{"formula": "C15H19IN2O4S2", "sg": "P1", "xc": "r²SCAN+rVV10", "Bader partial charge averaged over C sites [e]": 0.19, "Bader partial charge averaged over H sites [e]": 0.11, "Bader partial charge averaged over O sites [e]": -1.29, "Bader partial charge averaged over N sites [e]": -1.38, "Bader partial charge averaged over S sites [e]": 1.89, "Bader partial charge averaged over I sites [e]": -0.71}
{"formula": "Ba2N", "sg": "R-3m", "xc": "r²SCAN+rVV10", "number of electrons in occupied 5p states per Ba atom": 6.0, "band center ε_5p − EF of occupied Ba states [eV]": -13.92, "number of electrons in occupied 2p states per N atom": 4.7, "band center ε_2p − EF of occupied N states [eV]": -2.08}